{"formula": "Sc2InS", "sg": "P63/mmc", "case": "(10-11) surface", "xc": "r2SCAN meta-GGA", "surface energy [J/m2]": 1.02}
{"formula": "Cu5Au4Al", "sg": "P-1", "case": "(01-1) surface", "xc": "r2SCAN meta-GGA", "surface energy [J/m2]": 1.24}
{"formula": "A15 Zr3Au", "sg": "Pm-3n", "case": "(210) surface", "xc": "r2SCAN+rVV10", "surface energy [J/m2]": 2.15}
{"formula": "Tl2B12H12", "sg": "Fm-3", "case": "(100) surface", "xc": "r2SCAN+rVV10", "surface energy [J/m2]": 0.21}
{"formula": "InGa3Se4", "sg": "P63mc", "case": "(11-20) surface", "xc": "r2SCAN meta-GGA", "surface energy [J/m2]": 0.63}
{"formula": "ZrNiIr", "sg": "Imma", "case": "(110) surface, spin-paired calculation", "xc": "r2SCAN meta-GGA", "surface energy [J/m2]": 2.25}
{"formula": "Fe13Ge2", "sg": "C2/m", "case": "(312) surface", "xc": "r2SCAN meta-GGA", "surface energy [J/m2]": 2.17}
{"formula": "V4Si2C", "sg": "Pbam", "case": "(130) surface", "xc": "r2SCAN meta-GGA", "surface energy [J/m2]": 2.66}